AgCHf2Ti (P4/mmm, no. 123); r²SCAN; L* 74; CIELAB a* -2; CIELAB b* (+ yellow, − blue) -2; CIELAB chroma C* 3
LaPd2Sb (R-3m, no. 166); r²SCAN; L* 66; CIELAB a* 13; CIELAB b* (+ yellow, − blue) 4; CIELAB chroma C* 14
Au12Mg3Sc (P4/mmm, no. 123); r²SCAN; L* 84; CIELAB a* 4; CIELAB b* (+ yellow, − blue) 13; CIELAB chroma C* 14
AlFe3 (R-3m, no. 166); r²SCAN; L* 81; CIELAB a* 0.00; CIELAB b* (+ yellow, − blue) 8; CIELAB chroma C* 8
Ag6Pt7 (R-3m, no. 166); r²SCAN; L* 83; CIELAB a* 0.00; CIELAB b* (+ yellow, − blue) 7; CIELAB chroma C* 7
Ca6IrPtSr2 (Fm-3m, no. 225); r²SCAN; L* 76; CIELAB a* 4; CIELAB b* (+ yellow, − blue) 0.00; CIELAB chroma C* 4
As2Au2Ba (C2/m, no. 12); r²SCAN; L* 75; CIELAB a* 0.00; CIELAB b* (+ yellow, − blue) 2; CIELAB chroma C* 2
Ga4PtRhY2 (Amm2, no. 38); r²SCAN; L* 77; CIELAB a* 2; CIELAB b* (+ yellow, − blue) 5; CIELAB chroma C* 6
Al2NbPd3 (P4/mmm, no. 123); r²SCAN; L* 74; CIELAB a* 10; CIELAB b* (+ yellow, − blue) 6; CIELAB chroma C* 12
CuIrZn4 (Cmcm, no. 63); r²SCAN; L* 78; CIELAB a* 0.00; CIELAB b* (+ yellow, − blue) 7; CIELAB chroma C* 7
Pd9YZr2 (P4/mmm, no. 123); r²SCAN; L* 83; CIELAB a* -2; CIELAB b* (+ yellow, − blue) -2; CIELAB chroma C* 3
HfAuZn2 (P4/mmm); r²SCAN; L* 77; CIELAB a* 4; CIELAB b* (+ yellow, − blue) 11; CIELAB chroma C* 11
Ca2Ag3Ge (Fmmm); r²SCAN; L* 81; CIELAB a* 5; CIELAB b* (+ yellow, − blue) -1; CIELAB chroma C* 5
FeRhScZr (P4mm, no. 99); r²SCAN; L* 76; CIELAB a* 2; CIELAB b* (+ yellow, − blue) 4; CIELAB chroma C* 4
CuGa3 (Immm); r²SCAN; L* 91; CIELAB a* -2; CIELAB b* (+ yellow, − blue) -3; CIELAB chroma C* 4
Ag2Ca3Pt (Cmmm, no. 65); r²SCAN; L* 84; CIELAB a* 1; CIELAB b* (+ yellow, − blue) 12; CIELAB chroma C* 12
AsSc (P63/mmc, no. 194); r²SCAN; L* 69; CIELAB a* 0.00; CIELAB b* (+ yellow, − blue) -1; CIELAB chroma C* 1
PdRhSn2Sr (I-4m2, no. 119); r²SCAN; L* 70; CIELAB a* 3; CIELAB b* (+ yellow, − blue) 4; CIELAB chroma C* 5
AgRhSr (Imma, no. 74); r²SCAN; L* 79; CIELAB a* -2; CIELAB b* (+ yellow, − blue) 3; CIELAB chroma C* 4
BaGeMg2Zn (I4mm, no. 107); r²SCAN; L* 79; CIELAB a* 4; CIELAB b* (+ yellow, − blue) 6; CIELAB chroma C* 7
Ba2Rh3Ir2B4 (Fmmm); r²SCAN; L* 73; CIELAB a* -1; CIELAB b* (+ yellow, − blue) 5; CIELAB chroma C* 5
Ca2Ni4AlGe3 (P-4m2); r²SCAN; L* 80; CIELAB a* -2; CIELAB b* (+ yellow, − blue) 8; CIELAB chroma C* 9
NiPt2Sn (I4/mmm, no. 139); r²SCAN; L* 80; CIELAB a* -1; CIELAB b* (+ yellow, − blue) 7; CIELAB chroma C* 7
AuGa2Ni3 (P4/mmm, no. 123); r²SCAN; L* 79; CIELAB a* 1; CIELAB b* (+ yellow, − blue) 11; CIELAB chroma C* 11
CaMgYZn (F-43m, no. 216); r²SCAN; L* 75; CIELAB a* 0.00; CIELAB b* (+ yellow, − blue) -2; CIELAB chroma C* 2
HgNa2Pb (F-43m, no. 216); r²SCAN; L* 85; CIELAB a* -7; CIELAB b* (+ yellow, − blue) 4; CIELAB chroma C* 8
ThMgSn (I4/mmm); r²SCAN; L* 77; CIELAB a* 1; CIELAB b* (+ yellow, − blue) 0.00; CIELAB chroma C* 1
CTiV3 (Pnma, no. 62); r²SCAN; L* 78; CIELAB a* 2; CIELAB b* (+ yellow, − blue) 1; CIELAB chroma C* 3
NbNi2Ti (P4/mmm, no. 123); r²SCAN; L* 74; CIELAB a* 5; CIELAB b* (+ yellow, − blue) -2; CIELAB chroma C* 6
Nb2W (Fmmm, no. 69); r²SCAN; L* 80; CIELAB a* 2; CIELAB b* (+ yellow, − blue) 1; CIELAB chroma C* 2
Mg14NiZr (P-6m2, no. 187); r²SCAN; L* 88; CIELAB a* 1; CIELAB b* (+ yellow, − blue) 1; CIELAB chroma C* 1
CoInLa4Te (Cmcm, no. 63); r²SCAN; L* 73; CIELAB a* 1; CIELAB b* (+ yellow, − blue) 6; CIELAB chroma C* 6